According to DFT (PBEsol), germanium-site indium (In_{Ge}) in YTaGe (P4/nmm) (1 out of 8) has a density of states within about 0.4 eV of the Fermi level of 0.768 states/eV per atom.
At the r2SCAN+SOC level, Cd substituting for Mg (14-fold site) in Ca2Mg3Y (P4/mmm) (1 in 12) shows a density of states within about 0.4 eV of the Fermi level of 0.837 states/eV per atom.
According to r2SCAN+rVV10, TiAgAl5 (Cm) has a density of states within about 0.4 eV of the Fermi level of 0.437 states/eV per atom.
According to HISS, iron-site aluminum (Al_{Fe}) in Fe2Si3 (P-3m1) (1 out of 18) has a density of states within about 0.4 eV of the Fermi level of 0.329 states/eV per atom.
According to r2SCAN+SOC, Ni3Ti-type ZrPd3 has a density of states within about 0.4 eV of the Fermi level of 0.186 states/eV per atom.
At the DFT (PBEsol) level, Na substituting for Mo in Mo2GaC MAX phase (P63/mmc) (1 in 16) shows a density of states within about 0.4 eV of the Fermi level of 0.541 states/eV per atom.
At the optB88-vdW level, a neutral germanium-on-rhodium antisite (Ge_{Rh}) (5-fold site) in Rh5Ge7 (I4mm) (36-atom host supercell) shows a density of states within about 0.4 eV of the Fermi level of 0.364 states/eV per atom.
At the hybrid DFT (HSE06) level, Ca3Zn8In3 (C2/m) shows a density of states within about 0.4 eV of the Fermi level of 0.318 states/eV per atom.
According to hybrid DFT (HSE06), Ba2NiO4 (I4/mmm) has a density of states within about 0.4 eV of the Fermi level of 0.390 states/eV per atom.
According to rVV10, a neutral carbon interstitial (C_{i}) in NiHfP2 (P4/nmm) (32-atom host supercell) (remark: doubtful: the average over energy may be far from the value at the Fermi level itself, and can even change the other way) has a density of states within about 0.4 eV of the Fermi level of 0.407 states/eV per atom.
According to DFT (LDA), L12 Ni3Sn (Pm-3m) has a density of states within about 0.4 eV of the Fermi level of 0.800 states/eV per atom.
According to HISS, indium-site gallium (Ga_{In}) in Ti2In (Cmcm) (1 out of 12) has a density of states within about 0.4 eV of the Fermi level of 0.526 states/eV per atom.